Simulation summary

crystal  symmetry  system  theory  remark  result
In4CdP4S  #160  In-site Ge (Ge_In) (site 4 of 4), substitution level 1/16  MS1  doubtful: the moment doesn't fit the electron count, so bands are partly filled on this k-mesh  net spin moment of the cell 0.691 μB; largest spin moment on one atom 0.092 μB
TlLu2F7 (100) surface  #65  13.7-Å-thick slab  DFT-r2SCAN  -  surface energy 0.5 J/m²
SnSr2 (001) surface  #62  10.0-Å-thick slab  HSEsol  -  calculated smallest direct gap 0.476 eV
Hg2U (10-10) surface  #191  4.4-Å-thick slab  DFT-PBEsol  -  density of states within about 0.2 eV of the Fermi level 2.403 states/eV per atom; spin polarisation near the Fermi level 48.09 %; largest spin moment on one atom 2.818 μB